First-principles data

Crystal, System, Theory, Remark, Result
rutile modification of TiO2, "(001) film, 50% of the mismatch with SnO2 accommodated elastically, space group I-4", r²SCAN+rVV10, not checked against measurements; its symmetry isn't settled, VBM O fraction 0.95; VBM Ti fraction 0.05; normalised weight w_Ti at the conduction band edge 0.96
anatase polymorph of TiO2 doped substitutionally with 1 Be (for Ti) and interstitially with 2 H per 8 formula units, "energetically preferred among sampled configurations, mechanically free, P1 structure", r²SCAN+rVV10, not checked against measurements, VBM O fraction 0.96; normalised weight w_Ti at the conduction band edge 0.97
Ba-doped rutile TiO2 with 1 Ba replacing Ti and 2 interstitial H per 16 formula units, "energetically preferred among sampled configurations, mechanically free, P1 structure", r²SCAN+rVV10, not checked against measurements; the rutile cell is partly reconstructed; the rutile cell can't hold a distortion that may lower it, VBM O fraction 0.94; normalised weight w_Ti at the conduction band edge 0.94; normalised weight w_O at the conduction band edge 0.06
anatase polymorph of TiO2 with substitution of 2 Ti by Sc and 2 O by Cl in every 8 formula units, "energetically preferred among sampled configurations, mechanically free, P1 structure", r²SCAN+rVV10, not checked against measurements, VBM O fraction 0.94; normalised weight w_Ti at the conduction band edge 0.97
Cd-doped SrTiO3 perovskite (1 Cd replacing Sr per 8 f.u.), stress-free C2 structure, r²SCAN+rVV10, not checked against measurements, VBM O fraction 0.97; normalised weight w_Ti at the conduction band edge 0.93
anatase TiO2 with 1 Be for Ti and 2 Ta for Ti in 16 formula units, "lowest arrangement found, stress-free, space group P1", r²SCAN+rVV10, not checked against measurements, VBM O fraction 0.97; normalised weight w_Ti at the conduction band edge 0.92; normalised weight w_Ta at the conduction band edge 0.05
rutile TiO2 with 2 Ti replaced by Al and 1 oxygen vacancy in a supercell of 16 formula units, "(110) epilayer, +2% biaxial strain, most stable atomic arrangement identified, sp. gr. Cm", r²SCAN+rVV10, not checked against measurements; the rutile cell can't hold a distortion that may lower it; for one orientation of the dopants, VBM O fraction 0.98; normalised weight w_Ti at the conduction band edge 0.95
Hf-doped SrTiO3 perovskite (5 Hf replacing Ti per 8 f.u.), "one quasirandom arrangement, vanishing stress tensor, sp. gr. P1", r²SCAN+rVV10, not checked against measurements, VBM O fraction 0.97; normalised weight w_Ti at the conduction band edge 0.83; normalised weight w_O at the conduction band edge 0.08; normalised weight w_Hf at the conduction band edge 0.07
perovskite SrHfO3 with 2 Y for Hf and 1 O vacancy in 8 formula units, "lowest arrangement found, stress-free, space group Pm", r²SCAN+rVV10, not checked against measurements, VBM O fraction 0.88; VBM Y fraction 0.07; normalised weight w_Y at the conduction band edge 0.48; normalised weight w_Sr at the conduction band edge 0.25; normalised weight w_O at the conduction band edge 0.23
SrTiO3 perovskite, "Cc-phase film, (111) orientation, epitaxially clamped to SrIrO3", r²SCAN+rVV10, not checked against measurements, VBM O fraction 0.98; normalised weight w_Ti at the conduction band edge 0.92; normalised weight w_O at the conduction band edge 0.05
Zr-doped SrTiO3 perovskite (1 Zr replacing Ti per 4 f.u.), "pseudomorphic (001) layer, equibiaxial strain -1%, crystal symmetry P1", r²SCAN+rVV10, not checked against measurements; for one orientation of the dopants, VBM O fraction 0.98; normalised weight w_Ti at the conduction band edge 0.96
rutile TiO2 with 2 Ti replaced by Al and 1 oxygen vacancy in a supercell of 16 formula units, "coherent (101) epitaxy on IrO2, most stable of the configurations tested, Cm", r²SCAN+rVV10, not checked against measurements; the rutile cell can't hold a distortion that may lower it; functionals give different space groups; for one orientation of the dopants, VBM O fraction 0.98; normalised weight w_Ti at the conduction band edge 0.95; normalised weight w_O at the conduction band edge 0.05
anatase TiO2 with 1 B for Ti and 1 interstitial H in 8 formula units, "lowest arrangement found, stress-free, space group P1", r²SCAN+rVV10, not checked against measurements, VBM O fraction 0.94; VBM Ti fraction 0.06; normalised weight w_Ti at the conduction band edge 0.97
rock-salt MgO, "(001) film at -2% biaxial strain, space group I4/mmm", r²SCAN+rVV10, not checked against measurements, VBM O fraction 0.98; normalised weight w_O at the conduction band edge 0.51; normalised weight w_Mg at the conduction band edge 0.49
BaTiO3 perovskite, "(110) film at -2% biaxial strain, space group Amm2", r²SCAN+rVV10, not checked against measurements, VBM O fraction 0.99; normalised weight w_Ti at the conduction band edge 0.93; normalised weight w_O at the conduction band edge 0.06
periodic stack of TiO2 and GeO2 (100) layers sharing one rutile lattice, "1 and 1 cation planes in turn, stress-free, space group Cmmm", r²SCAN+rVV10, not checked against measurements, VBM O fraction 0.99; normalised weight w_Ti at the conduction band edge 0.72; normalised weight w_Ge at the conduction band edge 0.17; normalised weight w_O at the conduction band edge 0.11
"MgO:Be (rock salt, 4 Be_Mg in 16 f.u.)", "(111) thin film clamped to the TiN substrate lattice, modeled by one SQS in space group P1", r²SCAN+rVV10, not checked against measurements; for one orientation of the dopants, VBM O fraction 0.97; normalised weight w_O at the conduction band edge 0.51; normalised weight w_Mg at the conduction band edge 0.35; normalised weight w_Be at the conduction band edge 0.14
rutile modification of TiO2, "(101) film, 25% of the mismatch with RuO2 accommodated elastically, space group P21/c", r²SCAN+rVV10, not checked against measurements, VBM O fraction 0.97; normalised weight w_Ti at the conduction band edge 0.96
anatase TiO2 with 1 Sc for Ti and 1 P for Ti in 8 formula units, "lowest arrangement found, stress-free, space group Cm", r²SCAN+rVV10, not checked against measurements, VBM O fraction 0.94; VBM Ti fraction 0.06; normalised weight w_Ti at the conduction band edge 0.96
NaCl-type SrO–BaO superlattice with (110) orientation, "2 and 2 cation planes in turn, stress-free, space group Pmmn", r²SCAN+rVV10, not checked against measurements, VBM O fraction 0.85; VBM Ba fraction 0.13; normalised weight w_Ba at the conduction band edge 0.48; normalised weight w_Sr at the conduction band edge 0.48
perovskite NaTaO3, "(001) film at 0% biaxial strain, space group Pnma", r²SCAN+rVV10, not checked against measurements, VBM O fraction 0.98; normalised weight w_Ta at the conduction band edge 0.95; normalised weight w_O at the conduction band edge 0.05
rutile TiO2 with 2 Ti replaced by In and 1 oxygen vacancy in a supercell of 12 formula units, "unstressed, most stable arrangement identified, Pm space group", r²SCAN+rVV10, not checked against measurements; the rutile cell can't hold a distortion that may lower it, VBM O fraction 0.98; normalised weight w_Ti at the conduction band edge 0.86; normalised weight w_O at the conduction band edge 0.09; normalised weight w_In at the conduction band edge 0.05
Si-doped rutile TiO2 (1 Si replacing Ti in 8 formula units), "(001) epitaxial film at a biaxial misfit strain of -2%, C2/m phase", r²SCAN+rVV10, not checked against measurements, VBM O fraction 0.99; normalised weight w_Ti at the conduction band edge 0.93; normalised weight w_O at the conduction band edge 0.06
Ba-doped SrTiO3 perovskite (3 Ba replacing Sr per 4 f.u.), "lowest arrangement found, (001) film clamped to the lattice of SrVO3, space group P4mm", r²SCAN+rVV10, not checked against measurements; functionals give different forms of the perovskite cell; for one orientation of the dopants, VBM O fraction 0.99; normalised weight w_Ti at the conduction band edge 0.96
rutile TiO2 with 2 Ti replaced by Al and 1 oxygen vacancy in a supercell of 8 formula units, "coherent (001) epitaxy on RuO2, most stable of the configurations tested, Cm", r²SCAN+rVV10, not checked against measurements, VBM O fraction 0.98; normalised weight w_Ti at the conduction band edge 0.89; normalised weight w_O at the conduction band edge 0.09
"(La, Ga) co-substituted perovskite CaTiO3 (4 La on Ca sites and 4 Ga on Ti sites per 8 formula units)", "one quasirandom arrangement, vanishing stress tensor, sp. gr. P1", r²SCAN+rVV10, not checked against measurements, VBM O fraction 0.93; normalised weight w_Ti at the conduction band edge 0.86; normalised weight w_O at the conduction band edge 0.10
perovskite SrHfO3 with 2 interstitial H and 1 Sr vacancy in 8 formula units, "lowest arrangement found, stress-free, space group Pm", r²SCAN+rVV10, not checked against measurements, VBM O fraction 0.96; normalised weight w_Hf at the conduction band edge 0.81; normalised weight w_Sr at the conduction band edge 0.13; normalised weight w_O at the conduction band edge 0.06
"(Al, F) co-doped rutile TiO2 with 1 Al replacing Ti and 1 F replacing O in 8 formula units", "most energetically favorable configuration examined, (110) film epitaxially constrained to the SnO2 lattice, symmetry P1", r²SCAN+rVV10, not checked against measurements, VBM O fraction 0.98; normalised weight w_Ti at the conduction band edge 0.93; normalised weight w_O at the conduction band edge 0.07
anatase-phase TiO2 in which 1 Sc and 1 Ta replace Ti atoms in a cell of 16 formula units, "lowest-energy atomic arrangement found, Pmm2 after optimization at zero stress", r²SCAN+rVV10, not checked against measurements, VBM O fraction 0.97; normalised weight w_Ti at the conduction band edge 0.97
perovskite SrTiO3 with 1 Hf for Ti in 4 formula units, "(001) film at +2% biaxial strain, space group P1", r²SCAN+rVV10, not checked against measurements; for one orientation of the dopants, VBM O fraction 0.97; normalised weight w_Ti at the conduction band edge 0.84; normalised weight w_Hf at the conduction band edge 0.07; normalised weight w_O at the conduction band edge 0.06
perovskite SrTiO3 with 3 Ba for Sr in 4 formula units, "lowest arrangement found, (110) film at +2% biaxial strain, space group Pm", r²SCAN+rVV10, not checked against measurements; for one orientation of the dopants, VBM O fraction 0.99; normalised weight w_Ti at the conduction band edge 0.89; normalised weight w_O at the conduction band edge 0.09
"SrTiO3 (perovskite, 4 f.u.) with 1 La-for-Sr and 1 Li-for-Sr substitutions", "lowest-energy configuration in the search, zero-stress geometry, symmetry Cm", r²SCAN+rVV10, not checked against measurements, VBM O fraction 0.96; normalised weight w_Ti at the conduction band edge 0.94